DFT results

Compound; Space group; Case; Theory; Remark; E_form [eV/atom]; experiment
TiSi₃O₈; R-3m, no. 166; R3m ordering, 12% unlike pairs; GGA-PBE; -; -2.63; -
Ga4AlP5; I-4; -; GGA-PBEsol; doubtful: it includes the strain energy of another functional's geometry; -0.42; -
PdCd₂; I4/mcm, no. 140; -; r²SCAN; doubtful: it includes the strain energy of another functional's geometry; -0.28; -
Ta₄VN₅; I4/m, no. 87; -; SevenNet-l3i5 (machine-learned potential); -; -0.98; -
BAl₂As₂Sb; Imm2, no. 44; -; MACE-MPA-0+D3(BJ) (machine-learned potential); -; -0.08; -
ordered Sn₀.₁₂₅Si₀.₈₇₅C; Cm, no. 8; -; PET-OMat-S+D3(BJ) (machine-learned potential); -; -0.12; -
SnHfSi₂S₈; Pmmm, no. 47; -; GGA-PBE; -; -0.48; -
normal spinel Mg₂SnO₄; Fd-3m, no. 227; -; GGA-PBEsol; doubtful: it includes the strain energy of another functional's geometry; -2.35; -
Bi2SbTe3; P-3m1; -; GGA-PBEsol; -; -0.06; -
NiSi₂; I4/mmm, no. 139; -; GGA-PBEsol; -; -0.07; NiSi2 (Fm-3m): formation enthalpy = -92.9 kJ/mol (298 K)
V₃Sb₂; R-3m, no. 166; -; LDA; doubtful: it includes the strain energy of another functional's geometry; -0.16; -
ordered Si₀.₅Sn₀.₅; Imm2, no. 44; -; PET-MAD-S 1.6 (machine-learned potential); -; 0.16; -
Cs2Ag2Br3Cl3; Fmm2; -; r2SCAN+D3(BJ); doubtful: it includes the strain energy of another functional's geometry; -1.32; -
Cs₂LiLaCl₆; P4/mmm, no. 123; -; GGA-PBE; -; -2.15; -
Sr2PbTiO6; P4mm; -; LAK; doubtful: it includes the strain energy of another functional's geometry; -2.65; -
SnGeSi₂O₈; Immm, no. 71; -; SevenNet-0 (machine-learned potential); -; -2.06; -
Al5Sb4Bi; I-4m2; -; PET-OMAD-S (machine-learned potential); -; -0.07; -
RuO2; Pa-3; -; GGA-PBEsol; -; -1.07; RuO2 (tetragonal, P42/mnm): formation enthalpy = -305 kJ/mol (298 K)
FeNi5; P-3m1; -; SevenNet-l3i5 (machine-learned potential); -; 0.02; -
Pd3Ni3In2Sb2; Pmm2; -; LDA; -; -0.17; -
ScAl2B5N8; Cm; -; SCAN; doubtful: it includes the strain energy of another functional's geometry; -1.01; -
HfZrSiGe; Pmm2, no. 25; -; PET-OMat-S (machine-learned potential); -; -0.53; -
Mn3CoO4; R-3m; -; GGA-PBE; doubtful: it includes the strain energy of another functional's geometry; -1.09; -
CdSn₅Se₆; Pmm2, no. 25; -; rVV10; -; -0.47; -